tetragonal NiFe [P4/mmm], lattice parameters set to FePd values / PBEsol / density of electronic states g(E) within roughly 0.2 eV on either side of the Fermi level: 0.848 states/eV per atom / spin polarization around the Fermi energy: -55.83 % / max. atomic spin moment ms: 2.843 Bohr magnetons; vs measured: unstrained Fe0.5Ni0.5 (alloy, Fm-3m): ordered moment 2.6 μB (for Fe, neutron diffraction and magnetometry)
hexagonal NbP [P63/mmc] / PBEsol / density of electronic states g(E) within roughly 0.2 eV on either side of the Fermi level: 0.496 states/eV per atom / average Fermi velocity: 4.327 10⁵ m/s / Hill shear modulus: 41.53 GPa / VRH Young's modulus: 113.9 GPa / total-energy difference E − E_I41md: 520.1 meV per atom / Poisson's ratio (Hill): 0.371
monoclinic Co2IrRu [C2/m], -1.6% strain applied along the [010] axis / PBE / density of electronic states g(E) within roughly 0.2 eV on either side of the Fermi level: 1.422 states/eV per atom / average Fermi velocity: 3.354 10⁵ m/s / spin polarization around the Fermi energy: -8.20 % / max. atomic spin moment ms: 1.182 Bohr magnetons / strain energy per atom: 4.306 meV per atom / uniaxial stress (tension positive): -6.979 GPa
cubic AgTi [Pm-3m] / PW91 / density of electronic states g(E) within roughly 0.2 eV on either side of the Fermi level: 0.906 states/eV per atom / average Fermi velocity: 3.029 10⁵ m/s / spin polarization around the Fermi energy: 8.60 % / max. atomic spin moment ms: 0.713 Bohr magnetons
β′-CdAg / PBE / density of electronic states g(E) within roughly 0.2 eV on either side of the Fermi level: 0.261 states/eV per atom / average Fermi velocity: 14.45 10⁵ m/s / Drude plasma energy ħω_p averaged over directions: 8.985 eV / direction-averaged ρλ: 9.282 10⁻¹⁶ Ω m²
rhombohedral ordered MnSi0.25Ge0.75 [R3], biaxial ε∥ = -3%, (11-20) plane / PBE (remark: doubtful: the run may have ended in a false, metastable or unconverged electronic or spin state) / density of electronic states g(E) within roughly 0.2 eV on either side of the Fermi level: 0.785 states/eV per atom / spin polarization around the Fermi energy: -28.39 % / max. atomic spin moment ms: 1.194 Bohr magnetons / strain energy per atom: 21.82 meV per atom / mean in-plane normal stress in the tension-positive convention: -7.760 GPa
Re3B [Cmcm], at 5 GPa / LDA / density of electronic states g(E) within roughly 0.2 eV on either side of the Fermi level: 0.551 states/eV per atom
rhombohedral La4Se3 [R-3m] / PBE / density of electronic states g(E) within roughly 0.2 eV on either side of the Fermi level: 0.936 states/eV per atom
trigonal AlB3N3P [P3m1] / PBE / density of electronic states g(E) within roughly 0.2 eV on either side of the Fermi level: 0.095 states/eV per atom
Ga [I-43d] / r2SCAN / density of electronic states g(E) within roughly 0.2 eV on either side of the Fermi level: 0.371 states/eV per atom
monoclinic Ni3PtSiGe3 [Pm], ε = -2.4% along [001], all other strain components zero / PBE / density of electronic states g(E) within roughly 0.2 eV on either side of the Fermi level: 0.303 states/eV per atom / strain energy per atom: 5.532 meV per atom / uniaxial stress (tension positive): -5.128 GPa
hexagonal InNi2 [P63/mmc], 10 GPa / PBEsol (remark: doubtful: the average over energy may be far from the value at the Fermi level itself, and can even change the other way) / density of electronic states g(E) within roughly 0.2 eV on either side of the Fermi level: 0.631 states/eV per atom
Pd2CoNiO4 [P2/m], -3% uniaxial strain along [001] / PBEsol / density of electronic states g(E) within roughly 0.2 eV on either side of the Fermi level: 0.518 states/eV per atom / spin polarization around the Fermi energy: 53.64 % / max. atomic spin moment ms: 0.622 Bohr magnetons / strain energy per atom: 9.661 meV per atom / uniaxial stress (tension positive): -9.561 GPa
cubic Pd [Fm-3m], +2% (001) biaxial strain, out-of-plane dimension fixed / PBE / density of electronic states g(E) within roughly 0.2 eV on either side of the Fermi level: 2.332 states/eV per atom / average Fermi velocity: 2.683 10⁵ m/s / strain energy per atom: 13.98 meV per atom / mean in-plane normal stress in the tension-positive convention: 6.326 GPa
cubic In2Pt [Fm-3m], lattice parameters set to PtSn2 values / PBE / density of electronic states g(E) within roughly 0.2 eV on either side of the Fermi level: 0.417 states/eV per atom / average Fermi velocity: 10.59 10⁵ m/s
hexagonal SiC [P-6m2] / PBEsol / density of electronic states g(E) within roughly 0.2 eV on either side of the Fermi level: 0.290 states/eV per atom / average Fermi velocity: 10.73 10⁵ m/s / total-energy difference E − E_P3m1: 1235 meV per atom